Computed values

Crystal  Symmetry  Functional  Result
CuLa₃Zn₂  P4/mmm  r²SCAN  unscreened plasma frequency 4.41 eV; Fermi-surface rms average of v_F 4.49 ×10⁵ m/s; interconnect figure of merit ρλ 13.6 ×10⁻¹⁶ Ω m²; smallest intraband plasma frequency 4.22 eV; highest plasma frequency ω_p in any direction 4.50 eV; ρλ product along the best axis 13.3 ×10⁻¹⁶ Ω m²
RuSc₃Te₂Zr₃  P6̄2m  r²SCAN  unscreened plasma frequency 2.56 eV; Fermi-surface rms average of v_F 3.57 ×10⁵ m/s; interconnect figure of merit ρλ 28.7 ×10⁻¹⁶ Ω m²; smallest intraband plasma frequency 1.35 eV; highest plasma frequency ω_p in any direction 4.01 eV; ρλ product along the best axis 12.4 ×10⁻¹⁶ Ω m²
Rb3Ag2PbCl9  P-3m1  r2SCAN+rVV10  unscreened plasma frequency 1.83 eV; Fermi-surface rms average of v_F 3.31 ×10⁵ m/s; interconnect figure of merit ρλ 50.6 ×10⁻¹⁶ Ω m²; smallest intraband plasma frequency 1.59 eV; highest plasma frequency ω_p in any direction 1.94 eV; ρλ product along the best axis 46.2 ×10⁻¹⁶ Ω m²
ZrIn3  Pm-3m  r²SCAN  unscreened plasma frequency 6.60 eV; Fermi-surface rms average of v_F 8.96 ×10⁵ m/s; interconnect figure of merit ρλ 10.8 ×10⁻¹⁶ Ω m²
Mo₅Pt₃  Cmmm  r²SCAN  unscreened plasma frequency 4.88 eV; Fermi-surface rms average of v_F 4.61 ×10⁵ m/s; interconnect figure of merit ρλ 10.6 ×10⁻¹⁶ Ω m²; smallest intraband plasma frequency 4.13 eV; highest plasma frequency ω_p in any direction 5.32 eV; ρλ product along the best axis 9.21 ×10⁻¹⁶ Ω m²
BaBi₄Br₂O₆  I4/mmm  r2SCAN+rVV10  unscreened plasma frequency 1.00 eV; Fermi-surface rms average of v_F 2.58 ×10⁵ m/s; interconnect figure of merit ρλ 176 ×10⁻¹⁶ Ω m²; smallest intraband plasma frequency 0.11 eV; highest plasma frequency ω_p in any direction 1.22 eV; ρλ product along the best axis 118 ×10⁻¹⁶ Ω m²
Ti6IrGa5  Immm  r²SCAN  unscreened plasma frequency 2.38 eV; Fermi-surface rms average of v_F 2.26 ×10⁵ m/s; interconnect figure of merit ρλ 21.4 ×10⁻¹⁶ Ω m²; smallest intraband plasma frequency 1.81 eV; highest plasma frequency ω_p in any direction 2.76 eV; ρλ product along the best axis 15.7 ×10⁻¹⁶ Ω m²
BaCa3Pt  Pm-3m  r²SCAN  unscreened plasma frequency 2.69 eV; Fermi-surface rms average of v_F 4.10 ×10⁵ m/s; interconnect figure of merit ρλ 29.7 ×10⁻¹⁶ Ω m²; spin polarization of the current -7 %
K3Ag  Fm-3m  r²SCAN  unscreened plasma frequency 2.93 eV; Fermi-surface rms average of v_F 5.95 ×10⁵ m/s; interconnect figure of merit ρλ 34.3 ×10⁻¹⁶ Ω m²
Ga₂RhSc₄Zn  R3̄m  r²SCAN  unscreened plasma frequency 3.52 eV; Fermi-surface rms average of v_F 4.11 ×10⁵ m/s; interconnect figure of merit ρλ 17.6 ×10⁻¹⁶ Ω m²; smallest intraband plasma frequency 3.42 eV; highest plasma frequency ω_p in any direction 3.72 eV; ρλ product along the best axis 16.2 ×10⁻¹⁶ Ω m²
Bi2ReO6  Aea2  r²SCAN  unscreened plasma frequency 2.28 eV; Fermi-surface rms average of v_F 2.99 ×10⁵ m/s; interconnect figure of merit ρλ 38.4 ×10⁻¹⁶ Ω m²; smallest intraband plasma frequency 0.37 eV; highest plasma frequency ω_p in any direction 2.82 eV; ρλ product along the best axis 24.8 ×10⁻¹⁶ Ω m²
Ga₅RhY₃  P6̄2m  r²SCAN  unscreened plasma frequency 3.10 eV; Fermi-surface rms average of v_F 4.94 ×10⁵ m/s; interconnect figure of merit ρλ 26.6 ×10⁻¹⁶ Ω m²; smallest intraband plasma frequency 2.87 eV; highest plasma frequency ω_p in any direction 3.20 eV; ρλ product along the best axis 25.7 ×10⁻¹⁶ Ω m²
IrMg₄Pd₃  P4/mmm  r²SCAN  unscreened plasma frequency 5.66 eV; Fermi-surface rms average of v_F 8.59 ×10⁵ m/s; interconnect figure of merit ρλ 14.7 ×10⁻¹⁶ Ω m²; smallest intraband plasma frequency 5.13 eV; highest plasma frequency ω_p in any direction 5.91 eV; ρλ product along the best axis 13.4 ×10⁻¹⁶ Ω m²
CuGeSi₃Zr₂  Cmcm  r²SCAN  unscreened plasma frequency 3.48 eV; Fermi-surface rms average of v_F 5.46 ×10⁵ m/s; interconnect figure of merit ρλ 23.5 ×10⁻¹⁶ Ω m²; smallest intraband plasma frequency 2.18 eV; highest plasma frequency ω_p in any direction 4.09 eV; ρλ product along the best axis 17.2 ×10⁻¹⁶ Ω m²
Zr2MoZn  P4/mmm  r²SCAN  unscreened plasma frequency 4.86 eV; Fermi-surface rms average of v_F 4.25 ×10⁵ m/s; interconnect figure of merit ρλ 9.59 ×10⁻¹⁶ Ω m²; smallest intraband plasma frequency 4.19 eV; highest plasma frequency ω_p in any direction 5.16 eV; ρλ product along the best axis 8.58 ×10⁻¹⁶ Ω m²
Hf₂In  I4/mmm  r²SCAN  unscreened plasma frequency 4.65 eV; Fermi-surface rms average of v_F 4.51 ×10⁵ m/s; interconnect figure of merit ρλ 11.4 ×10⁻¹⁶ Ω m²; smallest intraband plasma frequency 3.88 eV; highest plasma frequency ω_p in any direction 5.00 eV; ρλ product along the best axis 9.82 ×10⁻¹⁶ Ω m²